Q: What does PBEsol give for ZnGeN2 in R-3m?
A: The electron effective mass is 0.43 electron masses.

Q: What does AM05 give for tetragonal silicon(IV) sulfide?
A: The electron effective mass is 0.50 electron masses.